| crystal | symmetry | system | method | remark | result |
|---|---|---|---|---|---|
| the first transition state in the aqueous cleavage of the Si-Si bond of Si(SiH3)2(OH)-SiH3 (a cluster model of silicon) by water (helped by ethylenediamine) | - | 3 further explicit waters, etchant at 1 mol/L, associative path; at this point: Si-O forms and H transfer | B3LYP-D4/C-PCM | - | length of the Si–Si bond to the leaving group 2.348 Å; imaginary frequency magnitude 682 cm⁻¹; silicon–oxygen separation along the forming bond 2.665 Å; angle between the forming bond and the leaving-group bond 74 deg |
| bare NiSi(010), in the setting Pnma, whose b is the shortest axis versus amorphous SiO2 with 4.1 OH per nm² | - | initial uptake of tricarbonyl(trimethylenemethane)ruthenium with no inhibitor, gas-phase precursor at a pressure of 10 Pa | transition-state theory on optB88-vdW//r²SCAN+rVV10 (no better than guessing on published processes) | r2SCAN+rVV10 missed its lab check on sticking probabilities; first steps on ideal surfaces, not a film's selectivity; one patch of a glass that a learned potential made; the limits are for a further step that takes 1 s or no time; the reference surface relaxed to a lower form; the slab has a lower form; this approach missed its lab check on selectivity; uptake on NiSi(010) may be too high | lower end of the estimated range of log10 of the NiSi(010) versus SiO$_{2}$ uptake-rate ratio at 250 °C 1.8; lower end of the estimated range of log10 of the NiSi(010) versus SiO$_{2}$ uptake-rate ratio at 350 °C -0.8; upper limit of log10 of the uptake rate on NiSi(010) over that on SiO$_{2}$ at 250 °C 6.9; upper limit of log10 of the uptake rate on NiSi(010) over that on SiO$_{2}$ at 350 °C 8.7 |
| a-In$_{2}$O$_{3}$ | - | O atom (bonded to 4 In; 3.00 Å from the defect) at interstitial H (charge -1; as a hydroxyl; nearest metals In at 2.6 Å, In at 2.7 Å, In at 3.0 Å, In at 3.2 Å and In at 3.2 Å) | LAK on r²SCAN geometries | such values missed their lab check; a learned potential made the glass; it may ionize in a larger cell; metals trap two of the electrons, and in HSE06 such forms are almost never as stable as charge +1; includes a lasting rearrangement of the glass | C_Q(¹⁷O) 2.59 MHz |
| Sb-doped Si (Fd-3m, 2.3×10²⁰ cm⁻³, 0.463 at.% substitutional Sb) | - | neutral dopants arranged periodically, fixed undoped r2SCAN cell, without spin-orbit interaction | LAK on r²SCAN geometries | the same calculation in HSE06 missed its lab check | theoretical ΔE$_{g}$ (undoped host, same electron density, jellium background) -0.001 eV; optical mass of the pristine host at the same free-electron density with compensating jellium 0.317 m0; unscreened ħω_p (undoped host, same electron count, jellium background) 0.999 eV |
| reaction NiCp(NO)* → Ni(cyclo[CCHCHCHCH])(NO)* + H* on Ni/Si-terminated NiSi(111) | - | - | optB88-vdW//rev-vdW-DF2 | this method puts whole depositions too far uphill | Δ$_{r}$E for separately adsorbed species -0.08 eV |
| AlF$_{3}$/α-AlF$_{3}$(01$\bar{1}$2) with one AlF$_{3}$ unit added | - | ligand transfer F* + SiCl3(CH3) → Cl* + SiFCl2(CH3), which hands Cl to the added Al atom (originally bonded to 5 F), 1.92 nm² slab cell | transition-state theory on RPBE//r²SCAN+rVV10 | r2SCAN+rVV10 missed its lab check on barriers; a lower path may exist; the barrier may be largely the molecule's release from another site | log10 of the rate per empty site in s⁻¹ for gas-phase reactant at 1 Torr crossing the barrier at 150 °C -17.3; log10 of the rate per empty site in s⁻¹ for gas-phase reactant at 1 Torr crossing the barrier at 250 °C -13.9; log10 of the rate per empty site in s⁻¹ for gas-phase reactant at 1 Torr crossing the barrier at 350 °C -11.6 |
| ZrO$_{2}$ | No. 137 | tetragonal structure, in shear on (010) along [100], other stresses relaxed | r²SCAN | - | shear modulus G at small strain 171 GPa |
| the gas-phase dissociative ionization e⁻ + RuH(PF3)2 → Ru(PF3)2 + H⁺ + 2 e⁻ | - | - | r²SCAN-D4//ωB97X-D3(BJ) | not checked against measurements; a ground state's spin is unsure | 0 K thermochemical threshold energy 16.44 eV |
| Co(SiCl$_{3}$)(CO) → Co(SiCl$_{3}$) + CO (gas phase) | - | - | PBE0-D3(BJ)//ωB97X-D3(BJ) | not checked against measurements | ΔE$_{diss}$(0 K) 1.50 eV |
| complex of one oxygen vacancy and 2 fluorine atoms near the a-Al$_{2}$O$_{3}$/a-SiO$_{2}$ interface | - | 0.6 Å deep in a-Al$_{2}$O$_{3}$, measured from interface 1 | HSE | one site in one model; a lower structure may be missing; not checked against measurements | E$_{bind}$ (>0 if bound) with respect to 2 separate F_i at 4.7 Å inside a-SiO$_{2}$, E$_{F}$ at the a-Al$_{2}$O$_{3}$ valence-band maximum 1.36 eV |
| TiN(111), with a full layer of O in the places of the next N, and H on one O in three | - | reaction O-H* + MoO2Br2 → O-MoOBr2(OH)*, 0.93 nm² cell | optB88-vdW//r²SCAN+rVV10 | r2SCAN+rVV10 missed its lab check on barriers; crowded by its periodic images; the adsorbed molecule is an ion | activation energy E$_{a}$ referenced to the adsorbed state 0.08 eV |
| polar orthorhombic (Pca21) HfO2 | - | (101) film at 0% biaxial strain, uniform polarization reversal with the polar and spacer layers swapping roles | r²SCAN | not checked against measurements | ΔE$_{sw}$ (switching barrier) 54.5 meV per formula unit; P$_{sp}$ (half the switching charge along c) 52.1 μC/cm2 |